First-principles data

r2SCAN run on Cu2O3 (R-3c) finished: root-mean-square displacement of Cu along one axis at 298 K = 0.057 Å, root-mean-square displacement of O along one axis at 298 K = 0.069 Å
HSE06 + SOC run on Mg2CdZn2S5 (I-4m2), electrons finished: Seebeck coefficient (1e+18 cm⁻³ doping, 300 K) = -306 μV K⁻¹, Seebeck coefficient (1e+19 cm⁻³ doping, 300 K) = -130 μV K⁻¹, Seebeck coefficient (1e+20 cm⁻³ doping, 300 K) = -34 μV K⁻¹
r²SCAN+rVV10 run on BaV2O2F8 (P-1), at 600 K finished: κph = 1.0 W/m·K, lattice contribution to thermal conductivity in the isotopically pure limit = 1.0 W/m·K, phonon thermal conductivity κph in grains of size 100 nm = 0.94 W/m·K, phononic thermal diffusivity = 0.34 mm²/s, volumetric heat capacity at constant volume = 2.95 MJ/(m³ K), heat-capacity-weighted anharmonic phonon linewidth as a percentage of frequency = 7.7
r²SCAN+rVV10 run on TeSe3O (P1), 300 K finished: κph = 0.63 W/m·K, lattice contribution to thermal conductivity in the isotopically pure limit = 0.63 W/m·K, phonon thermal conductivity κph in grains of size 100 nm = 0.53 W/m·K, phononic thermal diffusivity = 0.42 mm²/s, volumetric heat capacity at constant volume = 1.48 MJ/(m³ K), heat-capacity-weighted anharmonic phonon linewidth as a percentage of frequency = 7.3